First-principles data

We ran DFT-HSE06 on Ca2MnN2 in C2/m and found that its computed direct band gap is 0.774 eV and its maximum atom-resolved spin moment is 2.748 μ_B.
When Mg3Zn3HfO8 in C2/m is calculated with DD-RSH-CAM, the computed direct band gap is 5.551 eV.